rev-vdW-DF2//r2SCAN+rVV10 gives the reaction HfCl4 → HfCl3* + Cl* at a full inhibitor layer of butylamine (bound by BuNH2 → C4H10N* + ½ H2; 6.1 per nm²) on W(110) (clean surface) (simulation cell cross-section 1.48 nm²) (remark: not checked against measurements; a higher saddle may lie on the way; from a constrained structure, not a true saddle; the top may be a constrained point on the way into the layer) a transition-state energy relative to the separated reactants of 3.13 eV and a TS energy on the inhibited surface relative to that on the uninhibited surface, each at its best site of 5.75 eV.
r2SCAN+rVV10 predicts that the reaction H(surface) + HF(g) → F(surface) + H2(g) on Si₀.₅Ge₀.₅(100)-(2×1), one H per dimer atom, with 6.5 H per nm² then replaced by F (1.23 nm^2 surface supercell) (remark: this method missed its lab check on metals; a rebuilt layer, which a real surface needn't reach; one random arrangement of the alloy) has a mean energy of reaction for building up this coverage from zero of -0.80 eV and a mean reaction energy between 4.9 nm⁻² and this coverage of -0.67 eV.
r²SCAN gives the Σ13 (320)[001] symmetric tilt grain boundary in rock-salt MgO (remark: not checked against measurements) a γGB of 1.803 J m-2 and a BFV (boundary free volume per unit area) of 0.51 angstrom.
HSE06 on r2SCAN+rVV10 geometries gives NaCl-type AlN with 16.7% Mg and 16.7% Si substitution on the cation sublattice (fully relaxed Al₃₂Mg₈Si₈N₄₈ supercell, one special quasi-random structure) (remark: the same calculation in r2SCAN+rVV10 missed its lab check) an energy referenced to the wurtzite polymorph of 313.5 meV per formula unit.